DFT results

wurtzite InN [P63mc], (10-10) surface, 9.3 Å film; r2SCAN; surface energy: 1.42 J/m²
orthorhombic TiMo2 [No. 69], (010) surface plane, 4.6 Å film; PET-OMat-S (machine-learned potential); surface energy: 2.34 J/m²
fcc titanium, (111) surface plane, 9.5 Å film; PBE; surface energy: 1.84 J/m² [experiment: Ti (phase not stated): mean surface energy 1.69 J/m² (at melting point)]
δ-TiH2 [Fm-3m], (111) surface, 12.8 Å film; PBE; surface energy: 1.28 J/m²